Calculated properties

compound & symmetry & functional & plasma frequency [eV] & Fermi velocity vF (rms) [×10⁵ m/s] & bulk resistivity × electron mean free path [×10⁻¹⁶ Ω m²] & smallest intraband plasma frequency [eV] & largest principal plasma frequency [eV] & product of resistivity and electron mean free path along the most favourable axis [×10⁻¹⁶ Ω m²] \\
\hline
Cu2NiTe4 & #74 & r2SCAN & 4.17 & 4.94 & 15.0 & 4.00 & 4.36 & 13.8 \\